DFT results

compound; symmetry; system; theory; remark; result
AgCuAl2; P-6m2; -1.5% biaxial strain in the (0001) plane, other dimensions held; EAM (force field); doubtful: it relaxed to a cell whose proportions differ from the given one's by over 8%; minimum optical phonon frequency ω_min at the Γ point (imaginary modes negative) 58.14 1/cm
Ge; Ia-3; at 2 GPa; GFN1-xTB (tight binding); -; minimum optical phonon frequency ω_min at the Γ point (imaginary modes negative) 72.39 1/cm
HfSnS4; P2/m; -; PBE+D3(BJ); -; minimum optical phonon frequency ω_min at the Γ point (imaginary modes negative) 42.59 1/cm
hexagonal BaCl2; -; -1.5% strain along the [11-20] axis, no transverse cell relaxation; PBEsol; -; minimum optical phonon frequency ω_min at the Γ point (imaginary modes negative) 44.24 1/cm
Al4P2AsSb; Pmm2, orthorhombic; -; SevenNet-0 (machine-learned potential); -; minimum optical phonon frequency ω_min at the Γ point (imaginary modes negative) 73.55 1/cm
wurtzite BP; -; -0.5% isotropic strain within the (0001) plane; GFN1-xTB (tight binding); -; minimum optical phonon frequency ω_min at the Γ point (imaginary modes negative) 191.8 1/cm
CaIn2SiGe; I4mm, tetragonal; -; SevenNet-0 (machine-learned potential); -; minimum optical phonon frequency ω_min at the Γ point (imaginary modes negative) 12.93 1/cm
tetragonal SrTiO3; -; -0.75% isotropic strain within the (001) plane; PET-OMat-S (machine-learned potential); -; minimum optical phonon frequency ω_min at the Γ point (imaginary modes negative) -153.7 1/cm
BaSrO2; R-3m, rhombohedral; +0.75% shear deformation between [0001] and [11-20]; LDA; -; "minimum optical phonon frequency ω_min at the Γ point (imaginary modes negative) 81.63 1/cm; direction-averaged optical dielectric constant 4.207"
L12 Pt3Sn; Pm-3m, cubic; P = 2.5 GPa; MACE-MPA-0 (machine-learned potential); -; minimum optical phonon frequency ω_min at the Γ point (imaginary modes negative) 85.35 1/cm
pyrochroite H2MnO2; -; -; rev-vdW-DF2; not the ground state; minimum optical phonon frequency ω_min at the Γ point (imaginary modes negative) 219.8 1/cm
WNbO4; Cmmm, orthorhombic; +4.5% isotropic strain within the (001) plane; PBEsol; -; minimum optical phonon frequency ω_min at the Γ point (imaginary modes negative) 154.2 1/cm
SbFeO3; R3m, rhombohedral; -; PET-OMat-S (machine-learned potential); -; minimum optical phonon frequency ω_min at the Γ point (imaginary modes negative) 178.4 1/cm
Ag3In3BiSb; Pmm2, orthorhombic; -; PET-OMAD-S (machine-learned potential); -; minimum optical phonon frequency ω_min at the Γ point (imaginary modes negative) 17.47 1/cm
InGa3Se2S2; P3m1, trigonal; P = 3 GPa; PBE+D3(BJ); -; minimum optical phonon frequency ω_min at the Γ point (imaginary modes negative) 29.57 1/cm
RuBi2FeO6; R3, rhombohedral; -; PET-OMat-S (machine-learned potential); -; minimum optical phonon frequency ω_min at the Γ point (imaginary modes negative) 84.96 1/cm